{"compound": "Ag2CuSn", "space_group": "No. 11", "system": "(010) plane strained biaxially by -2.25%", "method": "MACE-MPA-0 (machine-learned potential)", "volume [Å³ per atom]": 17.5}
{"compound": "InGa2Al2P5", "space_group": "R3m", "system": "-3% biaxial strain in the (11-20) plane", "method": "DFT (PBEsol)", "volume [Å³ per atom]": 20.4}